compound, system, functional, remark, Hf 4f7/2 core-level shift with respect to the substrate line [eV]
"OH-terminated m-HfO2(-111) (terminal OH: 2.3 nm⁻², bridging OH: 2.3 nm⁻²)", "surface Hf atom (bonded to 6 O, and to Ru of the adsorbate; 1.9 Å below the adsorbate-free surface's top heavy atom) beside the adsorbed product of the step O-H* + Ru(EtCp)2 → O-Ru(EtCp)* + EtCpH, adsorbed at a surface density of 0.76 × 10¹⁴ per cm²", HSE06 ΔSCF on r2SCAN+rVV10 geometries, "its lab check passed, but had no case like this; the product may have lower forms; less sure for a transition metal in a compound", -0.31